Calculated properties

LiCe2Br6 (C2/m) / r2SCAN+rVV10 / effective hole mass parallel to b: 6.3 m_0 / effective mass of holes at 5° to the bc-plane normal: 44 m_0
C16H19BrO2S (P-1) / r2SCAN+rVV10 / average volume of carbon atoms by Bader partitioning: 9.3 Å^3 / average volume of hydrogen atoms by Bader partitioning: 6.9 Å^3 / average volume of oxygen atoms by Bader partitioning: 16.0 Å^3 / average volume of sulfur atoms by Bader partitioning: 16.8 Å^3 / average volume of bromine atoms by Bader partitioning: 36.4 Å^3